Within PBEsol, Ru35Ta65 as a non-crystalline solid (rapidly cooled from the liquid state) (remark: a learned potential made the glass) is found to have a typical distance from Ru to the nearest Ru of 2.72 Å, a typical distance from Ru to the nearest Ta of 2.53 Å and a typical distance from Ta to the nearest Ta of 2.76 Å.